Within WC, Al3GaEu2 in #166 is found to have a largest spin moment on one atom of 7.086 μB.

MnNaCs2F6 in #12 was studied in r2SCAN, where its largest spin moment on one atom equals 3.740 μB.

Cs6NiCdO2 in P-6m2 (-1% biaxial strain in the (10-10) plane) was studied in PBEsol, where its largest spin moment on one atom equals 1.043 μB.

tetragonal perovskite SRO in #140 was studied in HSE06, where its largest spin moment on one atom equals 1.155 μB. In experiments on SrRuO3 (perovskite, Pnma), the ordered moment is 1.4 μB (for Ru, neutron diffraction).